| Formula | Symmetry | System | Method | Remark | Result |
|---|---|---|---|---|---|
| Co15Ge14B | P1 | - | a learned potential, on a structure that the potential relaxed and DFT didn't | - | V_MLIP (MLIP-relaxed geometry, not DFT-relaxed) 13.30 Å^3/atom; MLFF formation energy E_form of the MLFF-optimised structure without DFT re-optimisation -0.175 eV per atom; ΔE_MLIP vs. competing phases (MLIP-relaxed, not DFT-relaxed) 59 meV atom⁻¹ |
| Sr2Pd12P7 | P-3 | (3-2-11) surface | RPBE | - | E_ads(H) from RPBE -0.38 eV; E_ads(S) from RPBE -0.68 eV; RPBE adsorption energy difference E_ads(H) − E_ads(S) 0.29 eV |
| RhAg3F6 | C2/m | - | r2SCAN | - | density 6.51 g/cc; energy above the lowest-energy combination of other phases -28 meV atom⁻¹; cohesive energy of the solid 3.39 eV per atom |
| SnBiBaKO6 | F-43m | - | HSE06 | - | calculated bandgap energy 0.00 eV |
| Zn15Be | P-6m2 | face: (0 0 1) | r²SCAN+rVV10 | - | {0001} Wulff area fraction 39 % |
| Cr3Si-type OsMo3 | - | (310) face | r2SCAN | - | specific surface energy 3.18 J/m² |
| Zn8B12O25 | Amm2 | - | r²SCAN+rVV10 | - | K0 168 GPa |
| HfMg2B3 | P-3m1 | - | r2SCAN | - | magnetic moment 0.00 μ_B/atom |
| ZrLaN2 | R-3m | - | r²SCAN+rVV10 | - | calculated bandgap energy 0.00 eV |
| CsIr4Al2As2 | P4/mmm | - | r2SCAN | - | magnetic moment 0.00 μ_B/atom |
| Ga2GeO5 | P6/m | - | HSE06 | - | calculated bandgap energy 4.41 eV |
| SiC (silicon carbide) | P6_3 | - | r2SCAN | no self-trapped carrier was found | hole self-trapping energy 0.00 eV |
| Pt6Co | P-3m1 | - | r2SCAN | - | V/N 14.8 Å^3/atom |
| AlTi3N4 | Pm-3m | neutral N vacancy, N-rich | r2SCAN | - | defect formation energy 2.63 eV |
| LiGeO2F | P2_1/m | - | r²SCAN+rVV10 | - | shear modulus 100 GPa; elastic modulus (E) 249 GPa |
| Rh6TlNa11F36 | P3 | - | r2SCAN | - | calculated bandgap energy 0.32 eV |
| MgRhSb | Pnma | (100) surface | r²SCAN+rVV10 | - | specific surface energy 1.03 J/m² |
| CuDyS2 | R-3m | - | r2SCAN | 4f moments left out | magnetic moment 0.00 μ_B/atom |
| ZrSc3N | P6_3/mmc | helium at an interstitial site (He_i) | r2SCAN | - | binding energy of a single interstitial He atom -1.49 eV; volume occupied by a single inserted He atom 3.7 Å³; change in total cell magnetisation on addition of one helium atom 0.24 μ_B |
| Ta3SiC | Cmcm | - | r2SCAN | - | K0 256 GPa |
| Hg5Os3Re2Ti6 | Pmmm | - | r²SCAN+rVV10 | - | weighted surface energy of the Wulff shape 1.10 J/m²; relative area of the most exposed facet family in the Wulff construction 66 %; Wulff shape flatness 3.78; degree of elongation of the equilibrium particle shape 1.01; sphericity of the equilibrium crystal shape 0.69; formation energy of a 5 nm nanoparticle -0.207 eV per atom |
| Nb2TaTi4CuPb2Ba4O22 | P4/mmm | - | r2SCAN | - | V/N 14.1 Å^3/atom |
| Co10Ni8Sr5O36 | P-1 | - | r²SCAN+U | - | shear modulus 57 GPa; elastic modulus (E) 145 GPa |
| Os5Ti3Ge2 | P4/mbm | (301) face | r2SCAN | - | specific surface energy 1.70 J/m² |